Task: estimate the r2SCAN result for aluminogermanate sodalite Al3Li4Ge3O12Cl.
Answer: highest LO frequency of the IR-active modes 908 cm-1

Q: What does r2SCAN give for orthorhombic ZnO2H2 (space group P212121, orthorhombic)?
A: The highest LO frequency of the IR-active modes is 3444 cm-1.

Q: What does r2SCAN give for monoclinic BeGeAsP (space group Cc, monoclinic)?
A: The highest LO frequency of the IR-active modes is 600 cm-1.

Task: estimate the r2SCAN result for tetragonal Ca2GeSiN4 (space group I-4, tetragonal).
Answer: highest LO frequency of the IR-active modes 936 cm-1

Task: estimate the r²SCAN and HSE06 result for β-MnS (space group F-43m, cubic).
Answer: highest LO frequency of the IR-active modes 349 cm-1

Task: estimate the r²SCAN and HSE06 result for monoclinic CuLa4O7 (space group C2/m, monoclinic).
Answer: highest LO frequency of the IR-active modes 605 cm-1

Task: estimate the PBEsol+U result for rhombohedral RuCa4O6 (space group R-3c, rhombohedral).
Answer: highest LO frequency of the IR-active modes 646 cm-1

Q: What does r2SCAN give for triclinic CaLiP3O9 (space group P-1, triclinic)?
A: The highest LO frequency of the IR-active modes is 1331 cm-1.

Q: What does r²SCAN and r²SCAN+rVV10 give for C8H11NO7 (space group P-1)?
A: The highest LO frequency of the IR-active modes is 3766 cm-1.

Q: What does r2SCAN give for Li3Zn2SbO6 (space group C2/m)?
A: The highest LO frequency of the IR-active modes is 682 cm-1.

Q: What does r2SCAN give for RbBiO2 (space group C2/c)?
A: The highest LO frequency of the IR-active modes is 593 cm-1.

Q: What does r²SCAN+U+rVV10 and HSE06 give for triclinic CoSb2O3Br2 (space group P-1, triclinic)?
A: The highest LO frequency of the IR-active modes is 679 cm-1.

Q: What does r²SCAN+U and HSE06 give for Cs2UBr6 (space group Fm-3m)?
A: The highest LO frequency of the IR-active modes is 205 cm-1.

Q: What does r²SCAN+U and HSE06 give for BiFe(BO3)2 (space group R-3)?
A: The highest LO frequency of the IR-active modes is 1354 cm-1.

Task: estimate the r2SCAN result for hexagonal ThRb2Si3O9 (space group P63/m, hexagonal).
Answer: highest LO frequency of the IR-active modes 1100 cm-1

Task: estimate the r2SCAN result for orthorhombic Er2BaS4 (space group Pnma, orthorhombic).
Answer: highest LO frequency of the IR-active modes 332 cm-1

Task: estimate the r²SCAN and r²SCAN+rVV10 result for orthorhombic ZrMgBa2S5 (space group Cmc21, orthorhombic).
Answer: highest LO frequency of the IR-active modes 428 cm-1

Task: estimate the r2SCAN result for orthorhombic HgMg3O4 (space group Pmn21, orthorhombic).
Answer: highest LO frequency of the IR-active modes 662 cm-1

Task: estimate the r2SCAN result for Cs2HgF4 (space group I4/mmm).
Answer: highest LO frequency of the IR-active modes 383 cm-1

Task: estimate the r²SCAN and HSE06 result for tetragonal MnK3H5 (space group I4/mcm, tetragonal).
Answer: highest LO frequency of the IR-active modes 1459 cm-1

Q: What does r2SCAN give for TmWO4Br (space group P-1)?
A: The highest LO frequency of the IR-active modes is 1005 cm-1.

Task: estimate the r²SCAN and r²SCAN+rVV10 result for rhombohedral PtS2 (space group R-3m, rhombohedral).
Answer: highest LO frequency of the IR-active modes 333 cm-1

Task: estimate the r²SCAN and r²SCAN+rVV10 result for beta-WCl6.
Answer: highest LO frequency of the IR-active modes 407 cm-1

Task: estimate the r²SCAN+U and HSE06 result for calcium-ferrite-type Cr2CaO4.
Answer: highest LO frequency of the IR-active modes 728 cm-1